YHfZn17 (R3m) by r2SCAN => shortest Zn–Zn distance 2.48 Å, closest Hf–Zn contact distance 2.93 Å, closest Y–Zn contact distance 3.08 Å
Ta4RuC2 (Cmcm) by r2SCAN => unscreened Drude ħω_p 3.87 eV, unscreened plasma energy (minimum over polarisation directions) 3.17 eV, lowest plasmon excitation energy 22.40 eV, absorptance averaged over the solar spectrum in the opaque limit 43 %, T_lum (film thickness 10 nm) 19 %, width of the energy range where the principal components of Re ε differ in sign 0.00 eV
Y4Ta2Al3C3 (C2/c) by r2SCAN => Y-4d N(EF) per eV per Y atom 0.43, Ta-5d N(EF) per eV per Ta atom 0.49, Al-3p N(EF) per eV per Al atom 0.24, C-2p N(EF) per eV per C atom 0.094
ZrAuAl (F-43m) by r2SCAN => K/G 2.12, longitudinal sound velocity vL 4.97 km s⁻¹, transverse acoustic velocity 2.67 km s⁻¹, average sound velocity 2.98 km s⁻¹, Debye temperature TD 323 K, minimum phonon thermal conductivity 0.76 W m-1 K-1